With DFT-HSE06, we obtain for Na2PbRhF8 in P2/m, monoclinic a calculated E_g^dir of 1.63 eV.
Calculations on C12H16Cl2O2 in P21/c, monoclinic with r²SCAN+rVV10 yield a V/N of 9.4 Å^3/atom.
Calculations on Mg3PdAu in Cmcm, orthorhombic with DFT-r2SCAN yield a single-crystal elastic constant C11 of 159 GPa, a single-crystal elastic constant C12 of 63.2 GPa, a single-crystal elastic constant C13 of 30.2 GPa, a single-crystal elastic constant C22 of 77.0 GPa, a single-crystal elastic constant C23 of 63.0 GPa and a single-crystal elastic constant C33 of 160 GPa.
Calculations on LaMg2Pd2Sn2 in R-3m, rhombohedral with DFT-r2SCAN yield a free-carrier plasma frequency of 4.35 eV, a r.m.s. Fermi speed of 6.01 ×10⁵ m/s, a product of resistivity and mean free path of 16.3 ×10⁻¹⁶ Ω m², a min. plasma freq. of 3.66 eV, a maximum plasma energy ħω_p of 4.66 eV and a product of resistivity and electron mean free path along the most favourable axis of 14.1 ×10⁻¹⁶ Ω m².
Calculations on Y(OH)2Cl in P21/m, monoclinic with r²SCAN+rVV10 yield a V/N of 11.6 Å^3/atom.
Calculations on Ti4NbIr3 in Pmmm, orthorhombic with DFT-r2SCAN yield an unscreened Drude plasma frequency ħω_p of 3.82 eV, a minimum unscreened plasma energy over polarizations of 2.82 eV, a lowest bulk plasmon energy of 11.51 eV, a −ε′/ε″ (633 nm) of 0.10, a solar-weighted absorptance of an optically thick sample of 38 % and a visible light transmittance of a 10 nm film of 16 %.
With r²SCAN+SOC, we obtain for Ra2(NO3)(OH)3 in P-62m a spin-splitting energy ΔE (VB) of 0.00 meV and a conduction-band spin splitting of 0.00 meV.
With DFT-r2SCAN, we obtain for Fe8Si in I4/mmm an ε_1 at 633 nm of -4.3 and an imaginary part of the relative permittivity at 633 nm of 20.
Calculations on YSc4Mg in P4/mmm, tetragonal with DFT-r2SCAN yield a L* of 79, an a* value of 0.00, a b* value of 6 and a chroma (C*_ab) of 6.
With r²SCAN+rVV10, we obtain for Rb2Mn2USe6 in C2/m, monoclinic a ΔH_f of -1.21 eV/atom.
Calculations on Cs2Pb2NpS6 in C2/m, monoclinic with r²SCAN+rVV10 yield an electron effective mass along [010] of 3.1 m_e and an electron effective mass along the a axis of 8.1 m_e.
Calculations on La3CoAg2 in Cmmm, orthorhombic with DFT-r2SCAN yield a closest La–Co contact distance of 2.58 Å and a d_NN(Ag–Ag) of 2.96 Å.